Simulation summary

| crystal | space group | case | functional | remark | energy of formation [eV] | experiment |
|---|---|---|---|---|---|---|
| aluminum gallium phosphide (Al₃GaP₄) | P-43m | neutral phosphorus self-interstitial, 32-atom cell, from the pure elements | r²SCAN | doubtful: it includes the strain energy of another functional's geometry | 3.54 | - |
| Al₂CS | R3m | neutral sulfur vacancy, under -2% of biaxial strain in the (0001) plane (on the ordered crystal's own axes), 28-atom cell, from the pure elements | r²SCAN | doubtful: it includes the strain energy of another functional's geometry | 3.39 | - |
| BaSrAl8 | C2/m | neutral Al vacancy (site 3 of 3), 30-atom cell, from the pure elements | PET-OMat-S (machine-learned potential) | - | 1.06 | - |
| intermetallic Li₇Pb₂ | Cmmm | neutral lithium-on-lead antisite (next to 13 Li and 1 Pb), 36-atom cell, Pb-rich | GGA-PBE | - | 1.58 | - |
| cesium palladium chloride (Cs₂PdCl₄) | P4/mmm | neutral palladium vacancy, 28-atom cell, from the pure elements | MACE-MPA-0 (machine-learned potential) | - | 2.51 | - |
| rock-salt BaS | Fm-3m | neutral Ba vacancy, 32-atom cell, S-rich | r²SCAN | - | 3.07 | - |
| In₂AlNSb₂ | P3m1 | neutral indium vacancy (4-fold site), 24-atom cell, from the pure elements | PET-OMat-S (machine-learned potential) | - | 0.48 | - |
| Mg₃Cd₃S₄Se₂ | Cm | neutral sulfur vacancy (site 4 of 4), 36-atom cell, from the pure elements | MACE-MPA-0 (machine-learned potential) | - | 2.38 | - |
| GaAl4P4As | Cm | neutral Al vacancy (site 4 of 4), 30-atom cell, from the pure elements | PBEsol+D3(BJ) | doubtful: it includes the strain energy of another functional's geometry | 5.10 | - |
| ZrHfS₂Se₂ | P-3m1 | neutral zirconium-on-hafnium antisite, 24-atom cell, from the pure elements | PET-OMat-S+D3(BJ) (machine-learned potential) | - | 0.01 | - |
| lead zirconium titanium oxide (Pb₃ZrTi₂O₉) | Pm | neutral lead vacancy (6-fold site), 30-atom cell, from the pure elements | GGA-PBE | - | 3.83 | - |
| Al₂CTe | R3m | neutral oxygen interstitial, 64-atom cell, from the pure elements | GGA-PBE | doubtful: it includes the strain energy of another functional's geometry | -2.39 | - |
| C54 RuAl₂ | - | neutral aluminum-on-ruthenium antisite, 24-atom cell, Ru-rich | SCAN | doubtful: it includes the strain energy of another functional's geometry | 5.57 | - |
| Zn2SeTe | R3m | neutral Te vacancy, 28-atom cell, from the pure elements | r²SCAN | doubtful: it includes the strain energy of another functional's geometry | 2.76 | - |
| hafnium zirconium nitride (HfZr₂N₃) | P-3m1 | neutral hafnium vacancy, 24-atom cell, from the pure elements | GGA-PBEsol | doubtful | 3.31 | - |
| yttrium scandium nitride (YScN₂) | P3m1 | neutral lithium interstitial, 36-atom cell, from the pure elements | PET-OMat-S (machine-learned potential) | - | 1.52 | - |
| La5YO9 | Cm | neutral Li interstitial, 30-atom cell, from the pure elements | SevenNet-0 (machine-learned potential) | - | 1.11 | - |
| LiCrTiO4 | Imma | neutral Cr vacancy, 28-atom cell, from the pure elements | GGA-PBEsol | - | 4.41 | - |
| CuPt-type Ga₂AsSb | - | neutral antimony vacancy, 52-atom cell, from the pure elements | PET-MAD-S 1.6 (machine-learned potential) | - | 2.74 | - |
| sillimanite (Al2SiO5) | Pnma | neutral Al vacancy (4-fold site), 32-atom cell, from the pure elements | GGA-PBE | - | 12.33 | - |
| body-centered cubic Li | - | neutral single vacancy, 54-atom cell, from the pure elements | SevenNet-l3i5 (machine-learned potential) | - | 0.37 | Li (Im-3m): vacancy formation energy 0.48 eV (high end of differing experimental values) |
| intermetallic ZrGa₃ | C2/m | neutral boron interstitial, 32-atom cell, Zr-rich | SevenNet-0 (machine-learned potential) | - | 1.61 | - |
| tantalum niobium carbide (Ta₂NbC₃) | P-3m1 | neutral carbon vacancy (next to 3 Nb and 3 Ta), 24-atom cell, from the pure elements | PET-MAD-S 1.6 (machine-learned potential) | - | 0.52 | - |
| copper indium selenide (CuIn₅Se₈) | F-43m | neutral copper-on-selenium antisite (next to 1 Cu and 3 In), 28-atom cell, from the pure elements | PET-OMAD-S (machine-learned potential) | - | 2.80 | - |